DFT results

LDA run on tetragonal Ca₄SnP (P4/mmm, no. 123), (101) surface, 4.1 Å film finished: electron work function = 2.02 eV
WC run on Sc₄TiSb₅, (001)-cut slab, about 14 Å thick ({100} on the underlying cubic axes) finished: electron work function = 4.07 eV
GAM run on tetragonal BaCoSi (P4/nmm, no. 129), (100) surface, 3.9 Å film finished: electron work function = 3.50 eV
HISS run on tetragonal AgCu₅ (P4/mmm, no. 123), (110) surface, 5.6 Å film finished: electron work function = 4.44 eV
HSE12s run on PdIn, (001)-cut slab, about 10 Å thick finished: electron work function = 4.32 eV
LDA run on monoclinic Nb₂VSe₄ (C2/m, no. 12), (010) surface, 3.4 Å film (remark: not the ground state) finished: electron work function = 4.57 eV
r²SCAN run on rhombohedral MgRh₄Zn₃ (R3̄m, no. 166), (112̄0) surface, 8.5 Å film finished: electron work function = 4.64 eV
r²SCAN run on orthorhombic Ta₃NbN₄ (Imm2, no. 44), (100) surface, 7.3 Å film finished: electron work function = 4.48 eV
r2SCAN+SOC run on VWTaC3 (P3m1), (11-20) surface, 9.2 Å film finished: electron work function = 4.24 eV
r2SCAN+SOC run on TiIr3 (P63/mmc), (0001) surface, 8.8 Å film finished: electron work function = 4.99 eV
GGA-PBEsol run on MgBi₂Te₄, substitutional Pb on the Bi site in a sheet, 1 in 8 (remark: doubtful) finished: electron work function = 5.29 eV
optB86b-vdW run on NbP2 (C2/m), (110) surface, 12.0 Å film finished: electron work function = 5.18 eV
HSE run on Nb2FePd (P4/mmm), (110) surface, 7.9 Å film finished: electron work function = 4.05 eV
rev-vdW-DF2 run on rhombohedral Au₃Sb₂ (R3̄m, no. 166), (112̄0) surface, 4.0 Å film finished: electron work function = 4.87 eV
r²SCAN run on orthorhombic La₂RhPdGe₄ (Amm2, no. 38), (110) surface, 7.7 Å film finished: electron work function = 3.69 eV
GGA-PBEsol run on tetragonal YZrN₂ (P4/mmm, no. 123), (110) surface, 9.4 Å film (remark: doubtful) finished: electron work function = 2.00 eV
r²SCAN run on tetragonal Mg₄ZrAg₅ (P4/mmm, no. 123), (110) surface, 8.9 Å film finished: electron work function = 3.98 eV
GGA-PBEsol run on RhPd2In6 (P-3m1), (11-20) surface, 6.7 Å film finished: electron work function = 4.36 eV
r²SCAN run on YIr₄Ga₆, (001)-cut slab, about 9 Å thick (on the ordered crystal's own axes), with Al for the outermost Ga finished: electron work function = 4.48 eV
WC run on Au3Ag2In3 (P63/mcm), (10-11) surface, 11.0 Å film finished: electron work function = 4.38 eV
GGA-PBEsol run on cubic PdNiZnIn (F4̄3m, no. 216), (110) surface, 4.3 Å film finished: electron work function = 4.49 eV
HSE run on tetragonal PtAu₃ (I4/mmm, no. 139), (100) surface, 8.2 Å film finished: electron work function = 5.24 eV
GAM run on D019 Fe₃Ga, (101̄0) surface, 4.4 Å film finished: electron work function = 4.43 eV
r²SCAN run on Heusler TiCu₂Al, (110) surface, 8.4 Å film finished: electron work function = 4.62 eV
HSE run on YRh₂B₂C, (100)-cut slab, about 8 Å thick (remark: doubtful) finished: electron work function = 4.29 eV
HSE run on tetragonal PdAu₂In (I4̄m2, no. 119), (100) surface, 6.2 Å film (remark: doubtful) finished: electron work function = 4.54 eV
r²SCAN run on orthorhombic NbCoGe (Pnma, no. 62), (001) surface, 10.6 Å film finished: electron work function = 4.01 eV
HISS run on trigonal Mn₂Fe₃Al₄ (P3̄m1, no. 164), (101̄0) surface, 3.5 Å film finished: electron work function = 4.04 eV
HSE run on hexagonal TiCu₂ (P6/mmm, no. 191), (101̄0) surface, 7.3 Å film finished: electron work function = 4.77 eV
r²SCAN run on silicon ditelluride, substitutional Al on the Si site in a sheet, 1 in 8 finished: electron work function = 5.37 eV
GGA-PBEsol run on SiBiTe₃, substitutional Sn on the Bi site in a sheet, 1 in 6 (remark: doubtful) finished: electron work function = 4.80 eV
HSE run on tetragonal TaW₂Mo₄ (I4mm, no. 107), (110) surface, 4.5 Å film finished: electron work function = 4.58 eV